crystal; system; functional; In–O (ligand phenolic) Wiberg bond order
aqueous species In(C6H4O2)3³⁻; "distorted octahedral, singlet, ligand bound by 6 phenolic O; ligand, in any protonation state: catecholate"; ωB97M-V/SMD//B3LYP-D4 with no outer waters; 0.37